When Ba2Te2SeS in P1 (+2.4% biaxial strain in the (001) plane) is calculated with vdW-DF, the E(ε) − E(0) is 6.176 meV atom⁻¹ and the ⟨σ_∥⟩ (tension positive) is 1.005 GPa.
When wolframite indium tantalate in No. 13 (-1% biaxial strain in the (001) plane) is calculated with vdW-DF3-opt1, the E(ε) − E(0) is 2.507 meV atom⁻¹ and the ⟨σ_∥⟩ (tension positive) is -2.965 GPa.
We ran BEEF-vdW on GaSnAgF6 in No. 143 (+3% biaxial strain in the (0001) plane) and found that its E(ε) − E(0) is 5.296 meV atom⁻¹ and its ⟨σ_∥⟩ (tension positive) is 2.060 GPa.
We ran SevenNet-0 (machine-learned potential) on V2Ba2Se2OF2 in No. 139 (+1.5% uniaxial strain along [100], other dimensions held) (remark: not the ground state) and found that its E(ε) − E(0) is 1.144 meV atom⁻¹ and its tension-positive uniaxial stress is 1.188 GPa.
We ran r2SCAN meta-GGA on MgCd4O5 in I-4 (-2.25% uniaxial strain along [001], other dimensions held) and found that its E(ε) − E(0) is 3.054 meV atom⁻¹ and its tension-positive uniaxial stress is -2.863 GPa.
We ran r2SCAN meta-GGA on La4Se3SCl4 in No. 6 (-1.2% biaxial strain in the (001) plane) and found that its E(ε) − E(0) is 2.678 meV atom⁻¹ and its ⟨σ_∥⟩ (tension positive) is -1.447 GPa.
We ran GGA-PBEsol on Al2PAs in R3m (+0.75% biaxial strain in the (0001) plane) and found that its E(ε) − E(0) is 1.271 meV atom⁻¹ and its ⟨σ_∥⟩ (tension positive) is 1.264 GPa.
We ran rVV10 on antimony trisulfide in No. 14 (+0.8% biaxial strain in the (010) plane) and found that its E(ε) − E(0) is 0.688 meV atom⁻¹ and its ⟨σ_∥⟩ (tension positive) is 0.516 GPa.
When Ga7InSe6S2 in No. 156 (-2% uniaxial strain along [11-20]) is calculated with r2SCAN+D3(BJ), the E(ε) − E(0) is 2.960 meV atom⁻¹ and the tension-positive uniaxial stress is -1.981 GPa.
When CdMgSSe in R3m (+1.5% biaxial strain in the (0001) plane, other dimensions held) is calculated with DFT-LDA, the E(ε) − E(0) is 4.488 meV atom⁻¹ and the ⟨σ_∥⟩ (tension positive) is 1.919 GPa.
When FrKI2 in R-3m (-3% biaxial strain in the (0001) plane) is calculated with GGA-PBEsol, the E(ε) − E(0) is 3.403 meV atom⁻¹ and the ⟨σ_∥⟩ (tension positive) is -0.370 GPa.
When K3F2Br in No. 71 (+4.5% uniaxial strain along [100]) is calculated with SevenNet-0 (machine-learned potential), the E(ε) − E(0) is 3.491 meV atom⁻¹ and the tension-positive uniaxial stress is 0.830 GPa.